{"formula": "gas-phase reaction cyclo[C(CH2CH3)CH2CH2CH2CH2CH] → cyclo[C(CH2CH3)CHCH2CH2CHCH] + H2", "xc": "RPBE//PBE0-D3(BJ)", "remark": "not checked against measurements", "ΔH_r(T = 298 K) [kJ mol⁻¹]": 88.6}
{"formula": "five-coordinate site of GaF3(01-12)", "case": "reaction Ga(hfac)2* + F* + Hhfac(g) → Ga(hfac)3* + HF(g) at a top Ga atom (originally bonded to 5 F), 2.01 nm² surface cell", "xc": "r2SCAN+rVV10", "remark": "not checked against measurements; a state may be metastable; crowded by its periodic images", "ligand uptake energy (negative = exothermic) [eV]": 0.67}
{"formula": "amorphous oxide of In and Zn in the atomic ratio 1:1", "case": "In atom (bonded to 6 O; to 5 O without the defect; 2.67 Å from the defect) at interstitial H (charge -1; as a hydroxyl; nearest metals In at 2.6 Å, In at 2.6 Å, Zn at 2.7 Å, In at 2.7 Å and In at 2.9 Å)", "xc": "r²SCAN", "remark": "not checked against measurements; a learned potential made the glass; it may ionize in a larger cell; metals trap two of the electrons, and in HSE06 such forms are almost never as stable as charge +1; without the cell's charged background, about 0.2 eV higher per unit of positive charge; with the core hole its sign may differ", "ΔE_B(In 1s, initial state) with respect to the pristine-film In average [eV]": 0.40, "initial-state indium 1s core-electron binding energy minus that of the same atom without the defect [eV]": 0.03}
{"formula": "clean a-InGaZnO4 slab", "case": "C atom (in C9H17N2Zr; bonded to H, 2 C and Zr; one of 5 alike) of reacted ZrCp(NMe2)3 (split into C9H17N2Zr (on O and Zn) and C2H6N (on Ga)), areal coverage of 0.86 per square nanometer", "xc": "HSE06 ΔSCF on r2SCAN+rVV10 geometries", "remark": "its lab check passed, but had no case like this; one small patch, and a learned potential made the glass; other products may be lower", "binding energy E_b of the carbon 1s level with respect to the vacuum level of the surface without adsorbates (calibrated to one measured line) [eV]": 291.44}
{"formula": "hydroxylated monoclinic HfO2(-111), with 2.3 terminal OH and 2.3 bridging OH per nm²", "case": "reaction O-Hf(C5H5)(NMe2)2* + O3 → O-Hf(C5H5)(NMe2)(NMeCH2-OOOH)* (oxidant's insertion; following O-H* + HfCp(NMe2)3 → O-Hf(C5H5)(NMe2)2* + HNMe2; the grafted Hf is bonded to two O of the surface), 1.31 nm² cell", "xc": "r2SCAN+rVV10", "remark": "not checked against measurements; a barrierless path may exist; a higher saddle may lie on the way; one determinant describes ozone poorly", "E_TS − E(separated reactants) [eV]": -0.12, "barrier for the reverse reaction [eV]": 2.03}
{"formula": "the reaction cyclo[C(C(CH2)2)CH(O)CHC(CH2)CHCH]* + O* → cyclo[C(C(CH2)2)CH(O)CHC(CH)CHCH]* + OH* on Ru(0001)", "xc": "RPBE//rev-vdW-DF2", "remark": "not checked against measurements", "ΔE_rxn (species adsorbed separately) [eV]": 1.21}
{"formula": "amorphous SiO2 with a surface OH concentration of 4.1 per nm²", "case": "reaction O-H* + SiMe3(OMe) → O-SiMe3* + MeOH (first ligand exchange), 1.45 nm² surface cell", "xc": "rev-vdW-DF2//r2SCAN+rVV10", "remark": "r2SCAN+rVV10 missed its lab check on barriers; one patch of a glass that a learned potential made", "transition-state energy relative to the adsorbed state [eV]": 1.41, "E_TS − E(separated reactants) [eV]": 0.43, "barrier for the back reaction of the adsorbed products [eV]": 1.19, "overall reaction barrier, maximum energy rise from any state to a subsequent state, including product desorption [eV]": 1.41}
{"formula": "monolayer SnS2 on a polar monolayer of α-In2Se3-type Ga2Se3", "case": "1×1 on 1×1 cells, the polar layer strained to fit, the polar layer's dipole towards SnS2, which lies on its fourfold side", "xc": "rev-vdW-DF2", "remark": "not checked against measurements; rough, as the gap is nearly or fully closed", "valence band maximum with respect to the top-surface vacuum level [eV]": -5.466, "CB edge position vs. top vacuum level [eV]": -5.492}
{"formula": "one Ti atom on free-standing monolayer 1H-NbS2 with one S vacancy in the upper face", "xc": "rev-vdW-DF2", "remark": "the same calculation in r2SCAN+rVV10 missed its lab check", "−ΔE_ads at the most stable site, relative to the free atom [eV]": 6.35, "transition-state energy for penetration relative to the free atom [eV]": -4.35, "relative energy of the deepest site (zero: Ti atom in its bulk) [eV]": -0.97, "transition-state energy of through-layer migration, bulk titanium as reference [eV]": 1.03, "energy of the lowest-energy site referenced to the adatom on the pristine sheet [eV]": 0.70, "energy difference between the penetration transition state and an adatom on the pristine sheet, positive if the transition state is higher [eV]": 2.70}
{"formula": "amorphous multicomponent oxide with In, Ga and Zn cations in a mole ratio of 1:3:6", "case": "O atom (bonded to 3 Zn; 3.62 Å from the defect) at interstitial H (charge -1; as a hydroxyl; nearest metals Ga at 2.3 Å, Zn at 2.4 Å, Zn at 2.7 Å, Zn at 2.8 Å and In at 3.0 Å)", "xc": "HSE06 on r2SCAN geometries", "remark": "such values missed their lab check; a learned potential made the glass; metals trap two of the electrons, and in HSE06 such forms are almost never as stable as charge +1", "nuclear quadrupole coupling constant C_Q of ¹⁷O [MHz]": 4.25}
{"formula": "gas-phase reaction Ti(NMe2)3(OPh) → Ti(NMe2)3 + OPh", "xc": "ωB97M(2)//PBE0-D3(BJ)", "remark": "not checked against measurements", "ΔH_diss(298 K) of the bond [kJ mol⁻¹]": 395.9}
{"formula": "amorphous multicomponent oxide with In, Ga and Zn cations in a mole ratio of 5:1:3", "case": "In atom (neighbours O at 2.06, 2.13, 2.15, 2.17 and 2.20 Å; nearest metal In at 3.19 Å; 2.5 Å from the defect) at interstitial H (charge +1; as a hydroxyl; nearest metals In at 2.5 Å, In at 2.7 Å, Zn at 2.8 Å, In at 2.9 Å and In at 3.0 Å)", "xc": "HSE06 on r2SCAN geometries", "remark": "such values missed their lab check, which had only other elements; a learned potential made the glass", "nuclear quadrupole interaction constant C_Q(¹¹⁵In) [MHz]": 196, "quadrupolar asymmetry": 0.81}
{"formula": "gas-phase ion-pair formation e⁻ + EtCOOH → CH3CH2CO⁺ + OH⁻ + e⁻", "case": "parent molecule: propionic acid", "xc": "PBE0-D3(BJ)//ωB97X-D3(BJ)", "remark": "not checked against measurements", "thermochemical onset at 0 K [eV]": 9.87}
{"formula": "CN overlayer on NiAl(110) with both Al and Ni exposed", "case": "surface cell area 0.94 nm²", "xc": "r2SCAN+rVV10//rev-vdW-DF2", "remark": "not checked against measurements", "mean formation energy per adsorbate at 1.1 per nm², referenced to CH4(g), NH3(g) and H2(g) [eV]": 2.38, "mean formation energy per adsorbate at 3.2 per nm², referenced to CH4(g), NH3(g) and H2(g) [eV]": 2.46, "mean formation energy per adsorbate at 4.3 per nm², referenced to CH4(g), NH3(g) and H2(g) [eV]": 2.44, "mean formation energy per adsorbate at 6.4 per nm², referenced to CH4(g), NH3(g) and H2(g) [eV]": 2.51, "mean formation energy per adsorbate at 8.5 per nm², referenced to CH4(g), NH3(g) and H2(g) [eV]": 2.74, "mean formation energy per adsorbate at 9.6 per nm², referenced to CH4(g), NH3(g) and H2(g) [eV]": 2.89}
{"formula": "gas-phase dissociation InMe2Cl⁺ → InMe2 + Cl⁺", "xc": "ωB97M-V//ωB97X-D3(BJ)", "remark": "not checked against measurements", "D(0 K) [eV]": 8.39}
{"formula": "the aqueous cleavage of the Si-N bond of SiF-NH at a corner of the cage Si4(NH)6, whose other corners bear H (a cluster model of silicon nitride) by OH⁻", "case": "3 further explicit waters, etchant at 1 mol/L, associative path", "xc": "r2SCAN-D4/SMD//B3LYP-D4", "remark": "this method missed its lab check", "Gibbs energy ΔG of the post-reactive complex relative to the reactants at infinite separation (25 °C) [kJ mol⁻¹]": -120.8}
{"formula": "(0001) surface of wurtzite CoO bearing 5.7 bridging OH groups per square nanometre, representing cobalt native oxide", "case": "reaction O-H* + Mo(NMe2)4 → O-Mo(NMe2)3* + HNMe2 (Mo(NMe2)4 = tetrakis(dimethylamido)molybdenum), 1.40 nm² slab cell, gas phase at 10 Pa", "xc": "transition-state theory on HSE06-D3(BJ)//r2SCAN+rVV10", "remark": "r2SCAN+rVV10 missed its lab check on sticking probabilities; a spin crossing wasn't calculated", "decadic logarithm of the reverse reaction rate constant, k in s⁻¹, at 250 °C": 7.0, "log10 of the reaction probability per surface collision at 250 °C": 0.0}
{"formula": "N_O defect in a-In-Zn-O (In/Zn = 1/2)", "case": "at an O site with original Zn–O bond lengths of 1.86, 1.90 and 1.90 Å, E_F at the CBM, referenced to ½N2 and ½O2", "xc": "r²SCAN", "remark": "a learned potential made the glass; not checked against measurements, and a related check on crystals missed; a single hole may be bound too weakly; one site in one model", "energy required to form the defect in charge state 0 [eV]": 4.37}
{"formula": "exchange reaction Ta(CH3O)5(g) + BH3(g) → TaH(CH3O)4(g) + BH2OCH3(g)", "xc": "ωB97M-V//ωB97X-D3(BJ)", "remark": "not checked against measurements", "ΔH_r(T = 298 K) [kJ mol⁻¹]": -28.2, "Gibbs free energy of the products relative to the reactants at 100 °C and 1 bar [kJ mol⁻¹]": -35.2, "Gibbs free energy of the products relative to the reactants at 200 °C and 1 bar [kJ mol⁻¹]": -37.0, "Gibbs free energy of the products relative to the reactants at 300 °C and 1 bar [kJ mol⁻¹]": -38.7, "Gibbs free energy of the products relative to the reactants at 400 °C and 1 bar [kJ mol⁻¹]": -40.4}
{"formula": "gaseous hydroxytrimethylsilane (SiMe3(OH))", "case": "O atom (bonded to H and Si), isolated molecule", "xc": "HSE06 ΔSCF on r2SCAN+rVV10 geometries", "O 1s BE (vs. E_vac, one-point calibration to experiment) [eV]": 538.09, "ΔE_B(O 1s) relative to O bound to 2 H in H2O(g) [eV]": -1.81}
{"formula": "anatase TiO2", "case": "Pt_Ti center", "xc": "DD-RSH-CAM", "remark": "spin-orbit coupling matters here, and is left out; less sure for a partly filled d or f shell", "(2+/0) transition level above the valence band [eV]": 1.62, "(2+/0) transition level below the conduction band [eV]": 3.04}
{"formula": "unimolecular decomposition of TaH2F(g) to TaHF(g) and H(g)", "xc": "CCSD(T)//ωB97X-D3(BJ)", "remark": "not checked against measurements; a ground state's spin is unsure", "bond dissociation energy D_0 [eV]": 3.30}
{"formula": "β-Si3N4(0001) surface terminated with 6.0 OH nm⁻² and 6.0 NH nm⁻²", "case": "reaction O-H* + Hf(MeCp)2Me(OMe) → O-Hf(MeCp)2(OMe)* + CH4 (Hf(MeCp)2Me(OMe) = methoxo(methyl)bis(methylcyclopentadienyl)hafnium), 1.50 nm² supercell", "xc": "HSE06-D3(BJ)//r2SCAN+rVV10", "remark": "not checked against measurements; the slab has a lower form", "reaction energy with the products still adsorbed, referenced to the separated reactants [eV]": -2.64, "reaction energy from the separated reactants to the separated products [eV]": -2.44, "ΔE, separated reactants → separated products, annealed surface [eV]": -2.51, "E_des of the gaseous product [eV]": 0.20}
{"formula": "hydroxylated monoclinic ZrO2(-111) with 4.5 bridging OH nm⁻²", "case": "reaction C4H12NOSi* + H2O → C4H13NOSi + OH* at a full inhibitor layer of bis(dimethylamino)dimethylsilane (bound by SiMe2(NMe2)2 + H* → SiC4H12N* + C2H7N; 2.3 per nm²), 1.33 nm² slab cell, gas phase at 10 Pa", "xc": "transition-state theory on r2SCAN+rVV10", "remark": "this method missed its lab check on layers' densities and losses", "E_A (Arrhenius) for volatile product desorption at 250 °C [eV]": 1.29, "log₁₀ of the Arrhenius prefactor for desorption of the gaseous reaction product, in s⁻¹, at 250 °C": 17.9, "common logarithm of k_des in s⁻¹ for the volatile product at 250 °C": 5.5}
{"formula": "the reaction Al(CH3)2Cl* → Al(CH3)2* + Cl* on Al-terminated θ-CuAl2(001) precovered with 10.9 N per nm²", "case": "1.46 nm² cell", "xc": "optB88-vdW//rev-vdW-DF2", "remark": "the same calculation in rev-vdW-DF2 missed its lab check on clean surfaces' barriers; the surface itself rearranges; may include a further rebuilding of the surface; any barrier to entering the layer is left out", "transition-state energy referenced to the vapour-phase reactant [eV]": -1.45}
{"formula": "Mo(110), with half a layer of O in threefold hollows (2×1)", "case": "surface O atom (bonded to 3 Mo, and to Si of the adsorbate; 0.1 Å above the adsorbate-free surface's top heavy atom) beside intact adsorbed SiF4, coverage 0.89 per nm²", "xc": "r2SCAN+rVV10", "remark": "partly dissociated, with a bond stretched by over 18%; at best metastable, as a reacted form is lower", "shortest O–Mo bond length [Å]": 2.11, "maximum bond distance r_max(O–Mo) [Å]": 2.20, "interatomic distance of the O-Si bond (substrate to adsorbate) [Å]": 1.72}
{"formula": "amorphous oxide of Ga and Zn in the atomic ratio 1:2", "case": "O atom (bonded to 2 Ga and 2 Zn; 3.89 Å from the defect) at interstitial H (charge +1; as a hydroxyl; nearest metals Ga at 2.4 Å, Zn at 2.4 Å, Zn at 2.4 Å, Zn at 2.7 Å and Zn at 2.9 Å)", "xc": "r²SCAN", "remark": "such values missed their lab check; a learned potential made the glass; includes a lasting rearrangement of the glass", "nuclear quadrupole coupling constant C_Q of ¹⁷O [MHz]": -0.57, "quadrupolar asymmetry": 0.57}
{"formula": "non-resonant production of the N⁺/Cl⁻ ion pair by electron impact on gaseous NCl", "xc": "ωB97M-V//ωB97X-D3(BJ)", "remark": "not checked against measurements", "thermochemical onset at 0 K [eV]": 13.77}
{"formula": "beta-Ga2O3", "sg": "C2/m", "case": "Fe on Ga's site, in its lowest form at each charge", "xc": "DD-r2SCAN", "remark": "the supercell may bias an open shell's anisotropy; not checked against measurements", "biaxial strain coefficient of the formation energy, (001) plane, tensile strain positive, charge state q = 0 [meV/%]": -34, "strain derivative of the defect formation energy under uniaxial tension along [100], charge state 0 [meV/%]": -9}
{"formula": "reaction TaI* → Ta* + I* on TaSi2(10-12)", "xc": "non-spin-polarized r2SCAN+rVV10//rev-vdW-DF2", "remark": "the same calculation in rev-vdW-DF2 missed its lab check; these minima needn't be the lowest", "intrinsic forward barrier from the minimum immediately before the transition state [eV]": 0.943, "reverse reaction barrier, E_b,rev, from the minimum reached by downhill relaxation from the TS to the product side [eV]": 0.069}
{"formula": "(100)-oriented β-ZrF4 surface", "case": "reaction Zr(CH3)2* + F* + Al(CH3)3(g) → Zr(CH3)3* + AlF(CH3)2(g) at a top Zr atom (originally bonded to 6 F), 1.54 nm² surface cell", "xc": "ωB97M-V//r2SCAN+rVV10", "remark": "not checked against measurements", "ligand uptake energy (negative = exothermic) [eV]": 0.95}
{"formula": "4H-SiC", "case": "Mg_Si–v_Si center, 4H polytype, charge +1, spin 3/2, on the quasi-cubic site of Si and the quasi-cubic site of Si, about C1 symmetry, nucleus: Si with 4 C at 1.86 to 1.88 Å, 1.86 Å from the atom with the most spin", "xc": "HSE", "remark": "a state with opposed spins is lower; the ground state is unsure", "Voronoi spin population of the atom [electrons]": 0.014, "s contribution to the site's PAW-sphere spin magnetisation [electrons]": -0.003, "net p-electron spin within the atom's projector augmented-wave sphere [electrons]": -0.007, "d-orbital spin population in the atom's PAW sphere [electrons]": 0.012}